Task: estimate the ωB97M-V/SMD//B3LYP-D4 result for the second intermediate in the aqueous cleavage of the Ti-N bond of TiF3-NH2 (a cluster model of the oxidised surface of a nitride of Ti) by H2O2 (keeping its O-O bond) (3 further explicit waters, etchant at 1 mol/L, a path on which the metal first binds the new group; at this point: with the bond whole and a new group other than water on the metal).
Answer: Ti-N WBO (bond to leaving group) 0.38, charge of the central Ti in Knizia's intrinsic atomic orbital scheme 1.56 e and IAO partial charge of the leaving nitrogen atom -0.77 e